Simulation summary

CeEu2TaO6 (No. 14) by r²SCAN+U -> ⟨q_Bader⟩(Ce) 2.04 e, ⟨q_Bader⟩(Eu) 1.62 e, ⟨q_Bader⟩(Ta) 2.96 e, ⟨q_Bader⟩(O) -1.38 e
BaNbO2N (No. 123) by r²SCAN shifted to the HSE06 gap -> index of refraction at 589 nm for light polarized perpendicular to the c-axis 2.37, n (E ∥ c, λ = 589 nm) 4.20
Gd3CoAl3Ge2 (No. 189) by r2SCAN -> EFG V_zz (Ge) -10.3 ×10²¹ V/m², asymmetry parameter η of the Ge EFG tensor 0.00, abs(C_Q) for Ge 48.7 MHz, highest NQR transition frequency for Ge 8.12 MHz
Zr3NiC (No. 63) by r2SCAN -> average volume per atom 17 Å3/atom